transition-state theory on rev-vdW-DF2//r2SCAN+rVV10 gives MoO2Cl2 adsorbed on a full inhibitor layer of butanethiol (bound by BuSH → C4H9S* + ½ H2; 5.7 per nm²) on Ru(0001)-(2×2)-O (0.25 ML, hcp sites) (1.76 nm² cell, gas at 10 Pa) (remark: not checked against measurements; with estimated vibrations) a log10 of the fractional coverage of physisorbed or chemisorbed intact molecules in equilibrium with the gas at 400 °C, not counting reactions of -9.6. transition-state theory on rev-vdW-DF2//r2SCAN+rVV10 predicts that H2 adsorbed on O-MoOF$_{3}$*-bearing amorphous HfO$_{2}$ surface with 6.7 OH per nm², made by O-H* + MoOF$_{4}$ → O-MoOF$_{3}$* + HF (1.19 nm² cell, gas at 10 Pa) (remark: not checked against measurements; one patch of a glass that a learned potential made; the precursor's own reaction is doubtful) has a log10 of the fractional coverage of physisorbed or chemisorbed intact molecules in equilibrium with the gas at 250 °C, not counting reactions of -7.9. transition-state theory on optB88-vdW//r2SCAN+rVV10 predicts that bis(cyclopentadienyl)ruthenium adsorbed on amorphous SiO2 with 4.1 Si-CH3 per nm² (1.45 nm² cell, gas at 10 Pa) (remark: not checked against measurements; one patch of a glass that a learned potential made; the slab may have a lower form) has a log10 of the fractional coverage of physisorbed or chemisorbed intact molecules in equilibrium with the gas at 250 °C, not counting reactions of -6.6. transition-state theory on r2SCAN+rVV10 predicts that bis(acetylacetonato)dioxomolybdenum adsorbed on a full inhibitor layer of aniline (bound by aniline → C6H6N* + ½ H2; 4.5 per nm²), less one molecule per cell, on TiN(100) (clean surface) (1.78 nm² cell, gas at 10 Pa) (remark: not checked against measurements; it binds more strongly between the inhibitors; its electronic state is in doubt; rates may be too high at low temperature; with estimated vibrations) has a log10 of the fractional coverage of physisorbed or chemisorbed intact molecules in equilibrium with the gas at 250 °C, not counting reactions of -6.7. transition-state theory on r2SCAN+rVV10 gives tricarbonyl(trimethylenemethane)ruthenium adsorbed on a full inhibitor layer of (dimethylamino)trimethylsilane (bound by SiMe3(NMe2) → SiC4H12N* + CH3*; 0.9 per nm²) on clean, unfunctionalized surface of amorphous Al$_{2}$O$_{3}$ (1.11 nm² cell, gas at 10 Pa) (remark: not checked against measurements; one patch of a glass that a learned potential made; with estimated vibrations) a log10 of the fractional coverage of physisorbed or chemisorbed intact molecules in equilibrium with the gas at 250 °C, not counting reactions of -5.9. transition-state theory on rev-vdW-DF2//r2SCAN+rVV10 gives tricarbonyl(trimethylenemethane)ruthenium adsorbed on a full inhibitor layer of 1-hexene (bound by BuCHCH2 → C6H11* + ½ H2; 2.7 per nm²), less one molecule per cell, on clean Cu(111) (1.48 nm² cell, gas at 10 Pa) (remark: not checked against measurements; the inhibitors move aside, over an unknown barrier; with estimated vibrations) a log10 of the fractional coverage of physisorbed or chemisorbed intact molecules in equilibrium with the gas at 250 °C, not counting reactions of -9.5. transition-state theory on optB88-vdW//r2SCAN+rVV10 gives bis(acetylacetonato)dioxomolybdenum adsorbed on a full inhibitor layer of acetylacetone (enol) (bound by Hacac → C5H7O2* + ½ H2; 2.7 per nm²), less one molecule per cell, on clean W(110) (1.48 nm² cell, gas at 10 Pa) (remark: not checked against measurements; with estimated vibrations) a log10 of the fractional coverage of physisorbed or chemisorbed intact molecules in equilibrium with the gas at 250 °C, not counting reactions of 0.0.